Formula; Space group; Method; Energy change from FM to the most stable non-FM ordering [meV per magnetic atom]
PtIr2Mn5Te2; P4/nmm, tetragonal; r²SCAN; -235